Calculated properties

monoclinic Ga2O3, C_O-H_i, charge +3, on the O site with 3 Ga at 1.84 to 1.94 Å, atom: Ga with 3 O at 1.83 to 1.89 Å and 1 C at 2.00 Å, 2.0 Å from the defect by HSE06 ΔSCF on r2SCAN geometries (remark: such values missed their lab check, which had only other elements) -> Ga 2p core-level shift relative to the same site in the perfect crystal 0.72 eV, Ga 2p BE shift referenced to the mean over Ga sites in the pristine host 0.76 eV
amorphous InGaZnO4 (cooled at 270 K/ps), Ga atom (neighbours O at 1.82, 1.83, 1.87 and 1.89 Å; nearest metal In at 3.01 Å; 2.6 Å from the defect) at interstitial H (charge +1; as a hydroxyl; nearest metals Zn at 2.4 Å, Zn at 2.5 Å, Zn at 2.6 Å, Ga at 2.6 Å and In at 2.6 Å) by HSE06 ΔSCF on r2SCAN geometries (remark: not checked against measurements; a learned potential made the glass; without the cell's charged background, about 0.2 eV higher per unit of positive charge) -> gallium 2p core-level binding energy minus its mean value in the film without defects -0.12 eV
amorphous ternary oxide containing gallium and zinc in a mole ratio of 5 to 1, Ga atom (with a share of the trapped electrons; neighbours O at 1.89, 1.91 and 1.95 Å; nearest metal Ga at 2.48 Å; 3.94 Å from the defect) at interstitial H (charge -1; as a hydroxyl; nearest metals Ga at 2.3 Å, Zn at 2.4 Å, Ga at 2.5 Å, Ga at 2.6 Å and Ga at 2.7 Å) by r2SCAN ΔSCF (remark: not checked against measurements; a learned potential made the glass; metals trap two of the electrons, and in HSE06 such forms are almost never as stable as charge +1; includes a lasting rearrangement of the glass; without the cell's charged background, about 0.2 eV higher per unit of positive charge) -> gallium 2p core-level binding energy minus its mean value in the film without defects -0.45 eV
ZB AsGa, point defect Va_Ga, charge -3, atom: Ga with 4 As at 2.42 to 2.49 Å, 3.9 Å from the defect by PBEsol ΔSCF on r2SCAN geometries (remark: such values missed their lab check, which had only other elements; one k-point can split like atoms by about 0.3 eV) -> E_B(Ga 2p) − E_B(Ga 2p, perfect crystal) -0.77 eV